Calculated properties

Calculations on As1 In1 S1 Se3 [P1, #1] with PET-MAD-S 1.6 (machine-learned potential) (remark: without LO-TO splitting) yield a highest optical phonon frequency at Γ of 385 1/cm. Calculations on LaAlTe2 [Pm] (-3.6% uniaxial strain along [001]) with SCAN0 yield a calculated band gap of 1.49 eV. Calculations on Sb1 Sc2 Te1 [R-3m, #166] with hybrid DFT (HSE06) yield a ΔHf of -1.23 eV atom⁻¹. Calculations on Al1 C1 O1 Y1 [R-3m, #166] with hybrid DFT (HSE06) (remark: without LO-TO splitting) yield a highest optical phonon frequency at Γ of 776 1/cm. Calculations on As1 Au1 Cs2 [Cmcm, #63] (+1.5% biaxial strain in the (001) plane) with PET-MAD-S 1.6 (machine-learned potential) yield an average volume per atom of 37.7 Å³/atom. With DFT-PBEsol, we obtain for Al2 B1 Ga1 N4 [Pm, #6] an electron effective mass of 0.41 m0. Calculations on ordered Mg₀.₇₅Zn₀.₂₅Se [Amm2, #38] with DFT (r2SCAN) yield a longest Se–X distance (X = first-shell neighbor) of 2.617 Å. With hybrid DFT (HSE06), we obtain for Mg5SSe4 [R3m] (remark: without LO-TO splitting) a highest optical phonon frequency at Γ of 376 1/cm. With PBE0, we obtain for Ge1 S1 Se1 [Cc, #9] an average volume per atom of 26.6 Å³/atom. Calculations on In2 N6 Sc3 Y1 [P2/m, #10] with hybrid DFT (HSE06) yield a calculated band gap of 1.84 eV. With r²SCAN+D3(BJ)-ATM, we obtain for ilmenite-type ZnTiO3 [R-3] (+1.2% biaxial strain in the (0001) plane) an average volume per atom of 10.4 Å³/atom. With WC, we obtain for MgAg2SnSe4 [P-42m] a density of states within about 0.2 eV of the Fermi energy of 0.089 states/eV per atom.